Computed values

r²SCAN predicts that the Cl3 Gd2 N1(110) surface [#60] (outermost layer half a plane of Cl, subsurface Cl, pattern: 2 of 2 that end so, from the bulk band edges) has an electron affinity of 2.94 eV.